First-principles data

TiNb3S4Se4 (P3m1, #156) (at 4.5 GPa) was studied in HSE06+D3(BJ), where its net spin moment equals 0.22 μB/atom.
CrPt5 (P4/mmm, #123) was studied in WC, where its net spin moment equals 0.09 μB/atom.
Within PBEsol, Mg2Sc3MnS8 (R-3m, #166) (at 3 GPa) is found to have a net spin moment of 0.29 μB/atom.
Within r2SCAN, Ni7Si (Fm-3m, #225) (uniaxially strained by +2.4% along [111]) is found to have a net spin moment of 0.45 μB/atom.
Ba3MnBi2O9 (P-3m1, #164) was studied in r2SCAN, where its net spin moment equals 0.22 μB/atom.
YMnRh2 (Pmmm, #47) was studied in PBEsol, where its net spin moment equals 0.00 μB/atom.
KUCuS3 (Cmcm, #63) (uniaxial [001] strain of +1.5%, laterally clamped) was studied in PBEsol+SOC, where its net spin moment equals 0.28 μB/atom.
Within r2SCAN, Fe3Ir4Si (I4/mmm) is found to have a net spin moment of 0.00 μB/atom.